DFT results

monoclinic MoO3 (P2_1) was studied in DFT (r2SCAN), where its bulk modulus equals 33 GPa.

half-Heusler MgAuSn (F-43m) was studied in DFT (r2SCAN), where its bulk modulus equals 80 GPa.

orthorhombic CsGe2Si2Te4Ti4 (C222) was studied in DFT (r2SCAN), where its bulk modulus equals 43 GPa.

KHgCl3 (Pnma) was studied in r2SCAN+rVV10, where its bulk modulus equals 21 GPa.